[NEVPT2] cubic HgIn2S4 (Fd-3m): ligand-field excitation energy to the ⁴T_1(F) state of cobalt(II) = 0.69 eV, energy of the ⁴T_1(⁴P) absorption band of Co²⁺ = 2.30 eV
[NEVPT2] ZnAl2O4 spinel (Fd-3m): ligand-field excitation energy to the ⁴T_1(F) state of cobalt(II) = 0.99 eV, energy of the ⁴T_1(⁴P) absorption band of Co²⁺ = 2.56 eV
[NEVPT2] orthorhombic CuHgPS4 (Pna21): ligand-field excitation energy to the ⁴T_1(F) state of cobalt(II) = 0.81 eV, energy of the ⁴T_1(⁴P) absorption band of Co²⁺ = 2.38 eV
[NEVPT2] orthorhombic CdSiP2 (Pna21): ligand-field excitation energy to the ⁴T_1(F) state of cobalt(II) = 0.89 eV, energy of the ⁴T_1(⁴P) absorption band of Co²⁺ = 2.37 eV